Calculated properties

surface reaction OH(ads) → H(ads) + O(ads) on Ru(101̄1)
functional: harmonic transition-state theory on optB88-vdW//rev-vdW-DF2
remark: the same calculation in rev-vdW-DF2 missed its lab check on barriers
lg(k_fwd/s⁻¹) at 200 °C: 6.4
lg(k_fwd/s⁻¹) at 300 °C: 7.6
lg(k_fwd/s⁻¹) at 400 °C: 8.4
log10 of the reverse rate coefficient in s⁻¹ per surface site at 300 °C, for unit coverages of the reacting species: 2.1

w-Al₀.₆₇Sc₀.₃₃N with 6.25% Ti and 2.08% compensating vacancies on the cation sublattice, fully relaxed, single Al₂₈Sc₁₆Ti₃N₄₈ SQS, single domain
functional: r²SCAN
remark: the same calculation in r2SCAN+rVV10 missed its lab check
piezoelectric strain constant d33: 34.9 pm/V
piezoelectric strain constant d31: -11.6 pm/V
piezoelectric strain constant d15: -1.2 pm/V
thin-film piezoelectric coefficient d33,f along c, substrate-clamped: 17.02 pm/V

gas-phase reaction AlF3 → AlF2 + F
functional: CCSD(T)//PBE0-D3(BJ)
remark: not checked against measurements
bond dissociation enthalpy, ΔH_298: 647.5 kJ/mol

Si₂H₆/NiSi(010) (Ni/Si-terminated, axis convention b < a < c)
functional: r2SCAN+rVV10//rev-vdW-DF2
remark: the same calculation in rev-vdW-DF2 missed its lab check
adsorption energy, with more negative values meaning stronger binding: -1.11 eV
formation energy w.r.t. SiH₄(g) + H₂(g): -0.99 eV

gas-phase dissociation CoMe(CO)⁻ → CoMe⁻ + CO
functional: ωB97M-V//ωB97X-D3(BJ)
remark: not checked against measurements; the double hybrid and the other functionals disagree; spin-contaminated; a ground state's spin is unsure
dissociation energy at 0 K: 1.73 eV

the reactant complex of the gas-phase reaction Si(CH3)3(NHSi(CH3)3) + SiH3OH → Si(CH3)3(OSiH3) + Si(CH3)3(NH2), singlet; second reactant: a molecular model of a lone silanol, in its smallest model; surface modeled: silica
functional: ωB97X-D3(BJ)
entropy difference ΔS vs. free reactants (298 K, 1 bar): -165.4 J/(mol K)
net charge of the first reactant fragment from Hirshfeld population analysis: 0.11 e

gaseous CH2Br, name: bromomethyl radical
functional: r2SCAN-D4//ωB97X-D3(BJ)
remark: not checked against measurements
vertical IE: 8.86 eV
VEA: -0.02 eV
AEA: 0.70 eV
E(neutral) − E(anion) at the anion's equilibrium geometry: 1.57 eV

Si₄₆N₃₂C₂₆H₂₈ model of a-SiCN:H at 21 at% H, one He atom, at the limiting constriction of one cell, ringed by 8 Si, 4 C and 4 N atoms, centre 1.65 Å from the nearest atom of the unperturbed matrix, nearest contact He–H at 1.86 Å, in the transition state
functional: r2SCAN+rVV10
remark: the glass is a bond-switching model
helium partial charge from Bader analysis: -0.03 e
largest single-atom displacement of the glass network: 0.22 angstrom
glass strain energy: 0.09 eV

gaseous BMeBr, name: bromo(methyl)boron
functional: ωB97M-V//ωB97X-D3(BJ)
B 2p component of the MO emptied upon vertical ionization: 44 %
B 2s component of the MO emptied upon vertical ionization: 20 %
Br 4p component of the MO emptied upon vertical ionization: 17 %
H 1s component of the MO emptied upon vertical ionization: 6 %
fraction of the vertically ionized orbital outside the occupied free-atom shells: 9 %
√⟨r²⟩ of the orbital emptied upon vertical ionization: 1.6 angstrom

carborundum (SiC) (P6₃mc), He_i at the (0001) single Shockley SF (4,2), 6H polytype, Zhdanov stacking sequence running towards the silicon face, in the 0 charge state
functional: PBEsol on r2SCAN geometries
remark: not checked against measurements
segregation energy E_seg for the most favourable site at or adjacent to the fault (negative for binding): 0.000 eV

gas-phase dissociative electron attachment e⁻ + TaCl(NMe2) → Ta(NMe2)⁻ + Cl
functional: B2GP-PLYP-D3(BJ)//ωB97X-D3(BJ)
remark: not checked against measurements; a ground state's spin is unsure
thermodynamic threshold (T = 0 K): 4.97 eV

clean Rh(111) surface, C atom (in C4MoO4; bonded to O and Mo; one of 2 alike) of reacted Mo(CO)6 (split into C4MoO4 (on Rh) and 2 × CO (on Rh)), surface coverage 1.01 nm⁻²
functional: RPBE ΔSCF on r2SCAN+rVV10 geometries
remark: its lab check passed, but had no case like this; other products may be lower
EB(C 1s) (EF = 0, calibrated to one experimental line): 284.97 eV

a-InGaZnO₄ (low density, 5.24 g/cc), O atom (bonded to 1 In, 1 Ga and 1 Zn; 1.92 Å from the defect) at interstitial H (charge -1; as a hydroxyl; nearest metals Ga at 2.4 Å, Zn at 2.5 Å, Zn at 2.5 Å, In at 2.6 Å and In at 3.1 Å)
functional: r²SCAN
remark: not checked against measurements; a learned potential made the glass; metals trap two of the electrons, and in HSE06 such forms are almost never as stable as charge +1; includes a lasting rearrangement of the glass; without the cell's charged background, about 0.2 eV higher per unit of positive charge; with the core hole its sign may differ
initial-state O 1s core-level binding energy shift relative to the O average in the defect-free film: -0.21 eV
initial-state O 1s core-level shift (CLS) from the same atom's binding energy in the pristine structure: -0.34 eV

gas-phase DEA channel ZnCl₂(py) + e⁻ → Cl⁻ + ZnCl(py), py: pyridine
functional: r2SCAN-D4//ωB97X-D3(BJ)
remark: not checked against measurements
thermodynamic threshold (T = 0 K): 1.14 eV

HfO₂ (polar orthorhombic, Pca2_1) co-doped with Al on 3.12% and Gd on 3.12% of cation sites, with charge-compensating vacancies on 1.56% of the O sublattice, no applied stress, one SQS realization with cell contents Hf₃₀AlGdO₆₃
functional: GGA-PBEsol
remark: not checked against measurements
tr(ε∞)/3: 5.03

amorphous indium-gallium oxide (3:1 In:Ga), In atom (bonded to 6 O; 3.47 Å from the defect) at interstitial H (charge -1; as a hydroxyl; nearest metals In at 2.6 Å, Ga at 2.6 Å, In at 2.8 Å, In at 2.8 Å and In at 3.1 Å)
functional: HSE06 on r2SCAN geometries
remark: such values missed their lab check, which had only other elements; a learned potential made the glass; it may ionize in a larger cell; metals trap two of the electrons, and in HSE06 such forms are almost never as stable as charge +1; includes a lasting rearrangement of the glass
C_Q (e²qQ/h) of ¹¹⁵In: 226 MHz

wurtzite GaN (P63mc), interstitial Pt, net spin 0 μB at charge +2 and 1 μB at charge +1
functional: HISS
remark: such values missed their lab check
structural relaxation energy of the q = +2 state from the atomic positions of the q = +1 state: 1.16 eV
Huang–Rhys S of the final charge state +2 after a vertical transition at the geometry of charge state +1: 53
effective vibrational energy ħΩ of the charge +2 state along the +2/+1 configuration coordinate: 20 meV
structural relaxation energy of the q = +1 state from the atomic positions of the q = +2 state: 0.78 eV
Huang–Rhys S of the final charge state +1 after a vertical transition at the geometry of charge state +2: 45
effective vibrational energy ħΩ of the charge +1 state along the +2/+1 configuration coordinate: 15 meV

AuAl (P2₁/m), (111) surface orientation, [11̄0] transport direction, no grain boundaries, purely diffuse surface scattering
functional: r2SCAN + a Boltzmann size-effect model
remark: not checked against measurements; its bulk resistivity comes from a calculation that missed its lab check
resistivity of a 5 nm wide square wire at 295 K: 57.1 uOhm cm
resistivity of a 10 nm wide square wire at 295 K: 36.7 uOhm cm
resistivity of a 20 nm wide square wire at 295 K: 26.6 uOhm cm

clean Si(100)-p(2×2) surface with asymmetric dimers, Cl atom (bonded to Si of the surface; one of 2 alike) of reacted WOCl4 (split into Cl2OW (on Si) and 2 × Cl (on Si)), surface coverage 0.85 nm⁻²
functional: PBEsol ΔSCF on r2SCAN+rVV10 geometries
remark: its lab check passed, but had no case like this; other products may be lower
Cl 2p3/2 XPS peak position on a binding-energy scale zeroed at the adsorbate-free surface's vacuum level and calibrated with one measured line: 203.99 eV

gaseous WF3Cl2, name: dichlorotrifluorotungsten
functional: ωB97X-D3(BJ)
maximum Cl-W-F angle: 175 °
θ_min(F–W–F): 88 °
widest angle at tungsten between two W–F bonds: 135 °

aq. reaction producing CH₃COOH + Si(OH)₃(OAsH₂) from CH₃C(O)OOH + Si(OH)₃(AsH₂), in pure water, 1 M undissociated molecules, continuum solvation only
functional: LC-ωPBE-D3(BJ)/SMD//B3LYP-D4
remark: checked against only a few measurements
free energy of reaction ΔGr (T = 25 °C): -394.2 kJ/mol

Au on W's site in free-standing monolayer 2H-WSe2
functional: r2SCAN+rVV10
remark: such values missed their lab check
charge-state transition level (-1/-2) referenced to the VBM: 2.05 eV
charge-state transition level (-1/-2) under the CBM: -0.35 eV
ε(-1/-2) vs. vacuum: -3.29 eV

amorphous Si3N4 with 4.3 NH2 and 4.3 NH per nm², RuO4 adsorbed on a full inhibitor layer of hexafluoroacetylacetone (enol) (bound by Hhfac + NH2* → C5HO2F6* + NH3; 1.7 per nm²), 1.16 nm² cell, gas at 10 Pa
functional: transition-state theory on r2SCAN+rVV10
remark: not checked against measurements; one patch of a glass that a learned potential made; the slab has a lower form; with estimated vibrations
log₁₀ of the equilibrium fractional surface coverage of the undissociated molecule at 250 °C, reactions excluded: -7.5

dissociation of adsorbed SiCl₂F₂ into adsorbed SiCl₂F and F on Si/Ti-terminated C54 TiSi₂(131) (a < b < c setting)
functional: rev-vdW-DF2
remark: this method missed its lab check; DFT didn't follow the whole path
energy barrier for the surface reaction from the adsorbed initial state: 0.30 eV
TS energy vs. gas-phase reactant: -0.38 eV

amorphous 3:2:1 indium-gallium-zinc oxide, O atom (bonded to 3 In; to 4 In without the defect; 2.36 Å from the defect) at an O vacancy holding two H (charge +2; as one H on metal and a hydroxyl; the missing O was bonded to 2 In and 1 Zn; nearest metals In at 1.9 Å, Zn at 2.3 Å, In at 2.6 Å, Ga at 2.9 Å and Ga at 3.3 Å)
functional: r²SCAN
remark: such values missed their lab check; a learned potential made the glass
¹⁷O quadrupolar coupling constant C_Q: 4.42 MHz
η (EFG): 0.10

InAs (F-43m) with Ge on 6.25% of the As sites (1.1×10²¹ cm⁻³), periodic array of neutral dopants, at the undoped r2SCAN+rVV10 lattice, no spin-orbit coupling
functional: LAK on r2SCAN geometries
remark: not checked against measurements
VBM energy of the doped crystal relative to the pristine VBM, after alignment at the host cores: 0.206 eV
valence-band-edge spectral weight after doping: 91 %
projection of the VBM state onto Ge: 11 %
ΔEC on doping (host-core aligned): 0.145 eV
remaining spectral weight at the bottom of the conduction band: 98 %
CBM weight on Ge: 2.9 %

otherwise hydrogen-terminated Ge(001) 2x1 surface, reaction SiH2Cl2(g) → SiH2Cl* + Cl* (dissociative adsorption; SiH2Cl goes to the Ge atom and Cl to the Sn atom) at the two atoms of one dimer (bare Ge and bare Sn), surface supercell of 2.56 nm²
functional: r2SCAN+rVV10
remark: this method missed its lab check on barriers; a barrierless path may exist
ΔE‡ (from the adsorbed state): 0.55 eV
apparent activation energy (TS relative to the separated reactants): 0.11 eV
barrier for the reverse reaction: 1.55 eV
Ea,overall (largest energy increase from any state to a later one): 0.55 eV

monoclinic ZrO2 (P21/c), C on O's site, charge +3, spin 1/2, on the O site with 3 Zr at a mean 2.09 Å, about C1 symmetry, nucleus: Zr with 6 O at 2.03 to 2.32 Å and 1 C at 2.48 Å, 2.48 Å from the atom with the most spin
functional: DD-PBE0 on HSE06 geometries
remark: the isotropic part is numerically unsure by about 3 MHz; the isotropic part lacks core polarization
⁹¹Zr isotropic hyperfine coupling constant: -39.4 MHz

Ru(CH3C(O)CC(CH3)O)(acac) adsorbed on Ru/Si-terminated CsCl-type RuSi(110), acac: acetylacetonate
functional: RPBE//rev-vdW-DF2
remark: the same calculation in rev-vdW-DF2 missed its lab check
formation energy relative to Ru(s), CH₄(g), H₂O(g) and H₂(g): 14.84 eV

cubic Sc2O3 (Ia-3), Mg on Sc's site next to N on O's site, charge +2, C1 symmetry, atom: the defect's Mg, with 5 O and 1 N as neighbours
functional: r²SCAN
single-atom spring constant k_max along the stiffest direction with all other atoms clamped: 16.2 eV/Å²
middle eigenvalue of the on-site force-constant matrix with all other atoms held fixed: 11.4 eV/Å²
smallest eigenvalue of the on-site force-constant matrix with all other atoms held fixed: 10.8 eV/Å²

SiGe (space group F-43m) doped with 2.2×10²⁰ cm⁻³ In occupying 0.926% of the Si sublattice, long-range-ordered alloy, regularly spaced neutral dopants, constrained to the pristine r2SCAN cell, no SO coupling
functional: LAK on r2SCAN geometries
remark: the same calculation in HSE06 missed its lab check
optical m* for p-type carriers: 0.329 m₀
plasma energy Ep without background dielectric screening: 0.954 eV

MoO₂Br₂/Mo(321)
functional: RPBE//rev-vdW-DF2
remark: the same calculation in rev-vdW-DF2 missed its lab check on binding energies; some starts fell apart, so it may be short-lived
harmonic Gibbs free energy of adsorption at 10 Pa and 200 °C: -2.99 eV
harmonic Gibbs free energy of adsorption at 10 Pa and 300 °C: -2.70 eV
harmonic Gibbs free energy of adsorption at 10 Pa and 400 °C: -2.41 eV